LAK on r2SCAN geometries gives an O atom (bonded to 2 In and 2 Ga; 3.74 Å from the defect) at an O vacancy (charge +2; the missing O was bonded to 3 In and 1 Ga; nearest metals In at 2.3 Å, In at 2.3 Å, Ga at 2.5 Å, In at 2.9 Å and Ga at 3.6 Å) in amorphous InGaO_x (In/Ga = 1/2) (remark: such values missed their lab check; a learned potential made the glass; includes a lasting rearrangement of the glass) a ¹⁷O C_Q of 3.31 MHz.
r2SCAN+rVV10 on rev-vdW-DF2 geometries predicts that an ordered monolayer of the sulfonic acid C18H38O3S (R-SO3H → RSO3* + ½ H2, R = octadecyl) on clean iridium (111) surface (coverage 5.24 molecules nm⁻², 1 per surface cell) (remark: not checked against measurements) has a bare-substrate work function of 5.64 eV.
HSE06 ΔSCF on r2SCAN geometries gives an In atom (neighbours O at 2.18, 2.19, 2.19, 2.21 and 2.23 Å; H at 1.96 Å; nearest metal In at 3.05 Å; 1.96 Å from the defect) at interstitial H (charge -1; as H on metal; nearest metals In at 2.0 Å, In at 2.0 Å, Zn at 2.6 Å, Zn at 3.0 Å and Ga at 3.2 Å) in amorphous 5:1:3 indium-gallium-zinc oxide (remark: not checked against measurements; a learned potential made the glass; usually not the lowest form at this charge; without the cell's charged background, about 0.2 eV higher per unit of positive charge) an In 3d core-level binding energy shift relative to the In average in the defect-free film of 0.08 eV.
r2SCAN+rVV10 predicts that bilayer In₂S₃ in the α-In₂Se₃ structure, fourfold sides facing inward, on the sliding path from AcBbA BcCaB to AcBbA CaAbC stacking (anion sites in capitals, lowest plane first, at a biaxial strain of +2%) (remark: not checked against measurements; a layer's own planes slip at some shifts, so it may keep its form only by symmetry; a change to the β form may be easier than sliding) has a barrier height along the sliding path of 23.84 meV per unit cell and an area-normalised energy barrier to interlayer sliding of 1.769 meV Å⁻².
transition-state theory with Eckart tunneling on PW6B95-D3(BJ)//ωB97X-D3(BJ) predicts that the bimolecular gas-phase exchange MoO₂(CH₃)Br + Al(CH₃)₃ → MoO₂(CH₃)₂ + Al(CH₃)₂Br (remark: not checked against measurements; a lower saddle may exist; overstated, as the saddle lies below the reactants) has a log10 rate constant (cm3 molecule-1 s-1, 100 °C, high-P limit) of -10.1, a log10 rate constant (cm3 molecule-1 s-1, 200 °C, high-P limit) of -11.3, a log10 rate constant (cm3 molecule-1 s-1, 300 °C, high-P limit) of -12.1 and a log10 rate constant (cm3 molecule-1 s-1, 400 °C, high-P limit) of -12.7.
r2SCAN gives polar o-ZrO₂ co-doped on the cation sublattice with Ca (6.25%) and Mo (6.25%) (zero stress, single Zr₂₈Ca₂Mo₂O₆₄ SQS, single domain, axis 1 ∥ long axis, axis 3 ∥ P (fluorite reference)) (remark: not checked against measurements) a substrate-clamped piezoelectric response d33,f along c of -6.85 pm/V.
r2SCAN gives Sn diffusion along the coincidence interface of Cu(111) with C-terminated 3C-SiC(-1-1-1) (matched at 13:9 surface cells, rotated by 13.9°, SiC strained by -1.4% and -1.4%) (remark: this method missed its lab check; an idealized interface) an energy of the segregated solute minus that at its most stable site in bulk Cu of -0.30 eV.
HSE06 gives the F_O–V_O center in zircon-type ZrSiO₄ (charge -2, spin 1/2, about Cs symmetry, nucleus: F with 2 Zr at 2.08 to 2.26 Å, part of the defect, 4.32 Å from the atom with the most spin) (remark: in a test radical the isotropic part was over 25% off the all-electron value) a ¹⁹F hyperfine A-tensor eigenvalue with the smallest absolute value of -32.8 MHz, a principal value of A(¹⁹F) with the second-largest magnitude of -36.0 MHz, a largest-magnitude ¹⁹F HFC tensor principal component of -46.0 MHz and a core-polarization contribution to the isotropic ¹⁹F hyperfine constant of 1.61 MHz.
rev-vdW-DF2 gives the reaction CoH(PF3)4(g) + 2 SiH2I2(g) → CoSi2(s) + 4 PF3(g) + 1/2 H2(g) + 4 HI(g) (remark: this method missed its lab check, putting depositions too far uphill) a ΔE_elec of reaction of 2.97 eV, a Gibbs free energy change at 200 °C for gaseous reactants and products each at 1 bar of -1.17 eV, a Gibbs free energy change at 300 °C for gaseous reactants and products each at 1 bar of -1.93 eV and a Gibbs free energy change at 400 °C for gaseous reactants and products each at 1 bar of -2.69 eV.
HISS gives the Ti_Al–Hᵢ center in AlN (aluminium nitride) (total magnetization (μB): 0 for q = +2, 1 for q = +1, metastable minimum for q = +1) (remark: one charge is never the lowest (negative U); the pair isn't bound at some charges; such values missed their lab check) a vertical emission energy for radiative electron capture at charge state +2 of 2.48 eV, a vertical photoionization energy for electron emission from charge state +1 of 4.41 eV, a vertical luminescence energy for valence-band hole capture, initial defect charge +1 of 2.21 eV and an E_opt (vertical), hole photoionization to the valence band from charge +2 of 4.14 eV.
PBEsol ΔSCF on r2SCAN+rVV10 geometries gives a surface O atom (bonded to 2 Hf, and to S of the adsorbate; 0.2 Å above the adsorbate-free surface's top heavy atom) beside reacted SOCl2 (split into ClOS (on Hf and O) and Cl (on Hf)) on bare monoclinic HfO2(-111) (coverage 0.76 per nm²) (remark: its lab check passed, but had no case like this; other products may be lower) an O 1s core ionization energy (relative to the vacuum level of the surface with no adsorbate, calibrated using one experimental peak) of 537.98 eV and a ΔE_B(O 1s) relative to the substrate line of 2.33 eV.
HSE06 gives tungsten substituting for gallium near the interface of amorphous HfO₂ on amorphous InGa₃Zn₂O₈ (0.9 Å into the amorphous InGa3Zn2O8 from interface 2, at a site bonded to 4 O, Fermi level at the VBM of amorphous InGa3Zn2O8, against bcc W and α-Ga) (remark: one site in one model; a charge may be bound only by the small cell; a hybrid's energy for a metal is a doubtful reference; not checked against measurements) a ΔH_f (q = -1) of 6.83 eV.
RPBE//rev-vdW-DF2 gives AlI₃_ad on the IrAl(110) facet terminated by both Al and Ir and already bearing CH₂CHCH₂ at a surface density of 2.9 nm⁻² (slab cell with a surface area of 1.02 nm²) (remark: the same calculation in rev-vdW-DF2 missed its lab check on clean surfaces) an adsorption energy (negative values indicate binding) of -0.63 eV.
PBEsol gives substitutional Cl at the Σ5(210)[001] symmetric tilt grain boundary in fcc Cu (0.14 nm² of GB area per Cl atom, stretched perpendicular to the GB plane at 0 K, in-plane lattice parameters fixed, bicrystal of 30 sites, 3.6 Å minimum width, GBs 12 Å apart, strain measured from the undoped bicrystal length, tension taken as positive) (remark: not fully relaxed) a normal stress at 34.5% elongation of 8.6 GPa and a normal stress at 36% elongation of 10.2 GPa.
r2SCAN+rVV10 gives the reaction O-Sn(NMe2)3* + H2O → O-Sn(NMe2)2(OH)* + HNMe2 (co-reactant's ligand exchange; following O-H* + Sn(NMe2)4 → O-Sn(NMe2)3* + HNMe2; the grafted Sn is bonded to one O and one OH of the surface) on hydroxylated (0001) surface of wurtzite-type ZnO, bearing 5.6 bridging OH groups per square nanometre (in-plane supercell area 1.08 nm²) (remark: not checked against measurements; the polar slab has an unscreened field) a precursor-state adsorption energy before reaction (negative = bound) of -1.30 eV, a reaction energy from separated reactants to separated products of -0.15 eV, an energy change from the separated reactants to the separated products, at the energetically preferred site found of -0.81 eV, a reaction energy from separated reactants to adsorbed products, before desorption of -1.26 eV and an energy required to desorb the gaseous product of 1.11 eV.
optB88-vdW on rev-vdW-DF2 geometries gives an ordered monolayer of the phosphonic acid C12H24F3O3P (R-PO(OH)2 → RPO3H* + ½ H2, R = 12,12,12-trifluorododecyl) on clean nickel (111) surface (coverage 4.81 molecules nm⁻², 1 per surface cell) (remark: not checked against measurements; noisy by about 0.05 eV) a bare-substrate work function of 5.39 eV.
RPBE//r2SCAN+rVV10 predicts that the reaction O-TiCl3* + O → O-TiOCl2* + Cl (ligand's substitution by a radical; following O-H* + TiCl4 → O-TiCl3* + HCl; the grafted Ti is bonded to one O and one OH of the surface) on hydroxylated anatase TiO₂(001) surface with a terminal OH density of 4.7 nm⁻² (in-plane supercell area 1.28 nm²) (remark: not checked against measurements) has a reaction energy from separated reactants to separated products of -1.07 eV.
r2SCAN predicts that an O atom (bonded to 1 In and 3 Zn; 3.60 Å from the defect) at interstitial H (charge -1; as a hydroxyl; nearest metals Zn at 2.2 Å, Zn at 2.4 Å, Zn at 2.5 Å, In at 2.7 Å and In at 2.7 Å) in amorphous InZnO_x (In/Zn = 1/2) (remark: not checked against measurements; a learned potential made the glass; metals trap two of the electrons, and in HSE06 such forms are almost never as stable as charge +1; includes a lasting rearrangement of the glass; without the cell's charged background, about 0.2 eV higher per unit of positive charge; with the core hole its sign may differ) has an initial-state O 1s core-level shift (CLS) from the mean O binding energy in the defect-free film of -0.44 eV and a ΔE_B(O 1s, initial state) with respect to the same site in the defect-free cell of -0.43 eV.
G0W0@ωB97X-D3(BJ)//ωB97X-D3(BJ) gives gaseous RhCp(C2H4)(CO) (name: carbonyl(cyclopentadienyl)(ethylene)rhodium) (remark: not checked against measurements) a binding energy of the occupied level numbered 19 from the HOMO, degenerate sets counted once of 18.4 eV, a binding energy of the occupied level numbered 20 from the HOMO, degenerate sets counted once of 19.2 eV, a binding energy of the occupied level numbered 21 from the HOMO, degenerate sets counted once of 22.7 eV, a binding energy of the occupied level numbered 22 from the HOMO, degenerate sets counted once of 23.9 eV, a binding energy of the occupied level numbered 23 from the HOMO, degenerate sets counted once of 27.2 eV and a binding energy of the occupied level numbered 24 from the HOMO, degenerate sets counted once of 34.1 eV.
CCSD(T)//ωB97X-D3(BJ) gives the gas-phase ion-pair formation e⁻ + SbCl2(SMe) → SbCl2⁻ + SMe⁺ (rearranged) + e⁻ (remark: not checked against measurements; a ground state's spin is unsure) a minimum energy thermochemically required for the reaction at 0 K of 8.52 eV.
RPBE on r2SCAN geometries predicts that vacancy-mediated migration of Be in Ni₃Si (trinickel silicide) (Pm-3m) (substitutional on the Ni site, paired with V_Ni) (remark: the same calculation in r2SCAN missed its lab check; an upper bound) has an activation energy of diffusion at a fixed vacancy concentration of 0.86 eV.
HISS + one-dimensional multiphonon theory with HSE06 coupling gives the point defect V_Cu in Cu₂O (dicopper oxide) (Pn-3m) (total magnetization (μB): 1 for q = 0, 0 for q = -1, metastable minimum for q = 0) (remark: from an extrapolated curve; other routes probably dominate; such values missed their lab check badly, and real capture can be far faster) a direct nonradiative multiphonon hole capture cross section at T = 300 K, initial charge state -1 of 1.1e-16 cm².
HSE06 on r2SCAN geometries predicts that an O atom (bonded to 1 In and 2 Ga; to 3 Ga without the defect; 2.06 Å from the defect) at an O vacancy holding one H (charge +1; as H on metal; the missing O was bonded to 1 In and 2 Ga; nearest metals Ga at 1.7 Å, In at 2.2 Å, Ga at 2.8 Å, Ga at 3.0 Å and Ga at 3.3 Å) in amorphous InGaO_x (In/Ga = 1/5) (remark: such values missed their lab check; a learned potential made the glass; includes a lasting rearrangement of the glass) has a ¹⁷O C_Q of 5.84 MHz.
HSE06 on r2SCAN geometries predicts that a Zn atom (bonded to 4 O at 1.92 to 2.07 Å) in amorphous 2:1:2 indium-gallium-zinc oxide (undefected host, quenched structure no. 6) (remark: such values missed their lab check; a learned potential made the glass) has a C_Q(⁶⁷Zn) of -17.2 MHz.